Simulation summary

## Ti_6 on the (101) face of α-cristobalite SiO2, single silanol number 4.9 OH/nm², lowest form found, unreacted with the surface
rev-vdW-DF2 results
remark: the same calculation in r2SCAN+rVV10 missed its lab check; may include a change of the surface itself; rests on an intact structure that is metastable against reacting with the surface
average adatom–adatom binding energy per atom of the cluster, isolated-adatom reference (positive = attractive): 2.20 eV
energy per atom above the bulk-metal reference: 1.95 eV
per-atom atomisation energy of the adsorbed cluster into gas-phase atoms, leaving the clean slab: 3.43 eV
reaction energy for dissociation into adsorbed fragments of 4 and 2 atoms: 2.39 eV
reaction energy for dissociation into adsorbed fragments of 3 and 3 atoms: 3.51 eV

## m-ZrO2(-111)-supported Ru_5 cluster (bare support), lowest form found, unreacted with the surface
r²SCAN+rVV10 results
remark: this method missed its lab check; rests on an intact structure that is metastable against reacting with the surface
average adatom–adatom binding energy per atom of the cluster, isolated-adatom reference (positive = attractive): 1.60 eV
detachment energy of one atom to an isolated adatom: 2.60 eV